DFT results

HSE run on Hf₂NiSi₃ [Fmmm], neutral Ni vacancy (V(Ni)), 36-site supercell finished: density of states within about 0.4 eV of the Fermi energy = 0.203 states/eV per atom
HSE12 run on Hg₂Zn₃Se₃Te₂ [Cm], Mg atom occupying a Zn lattice site (Mg(Zn)) (site 1 of 3), 1 of 9 replaced finished: calculated largest eigenvalue gap in the neighborhood of the Fermi level = 1.127 eV, calculated gap between the highest occupied and lowest unoccupied levels = 1.127 eV
WC run on Ba₂CaAu [P4mm], Zr atom occupying a Ba lattice site (Zr(Ba)) (9-fold site), 1 of 16 replaced finished: density of states within about 0.4 eV of the Fermi energy = 0.965 states/eV per atom
GGA-PBEsol run on Zn₄Hg₄SeSTe₆ [Cm] finished: crystallographic density D_x = 6.880 g/cm³, mean nearest-neighbor separation = 2.582 angstrom, lattice constant a = 28.55 angstrom, unit-cell parameter b = 4.363 angstrom, unit-cell edge length c = 7.549 angstrom, lattice parameter β (conventional cell) = 95.01 °
HISS run on Cu₅Sb, (010) slab, around 8 angstroms thick, outermost antimony swapped out for lead (remark: doubtful) finished: density of states within about 0.2 eV of the Fermi energy = 0.226 states/eV per atom
OFR2 run on (100)-oriented InP surface [P4₂/mnm], 10.8 Å thick film (remark: doubtful: it includes the strain energy of another functional's geometry) finished: surface energy γ = 0.5 J m-2 [expt.: InP (F-43m): surface energy = 0.86 J/m² (single crystal, (110) face, indentation bend fracture)]
HSE run on Cs2CaCl4 [I4/mmm] finished: atomic volume = 36 A^3/atom
GGA-PBEsol run on (101)-oriented Ru₄CuAl₅ surface [P4/mmm], 11.8 Å thick film finished: surface energy γ = 2.8 J m-2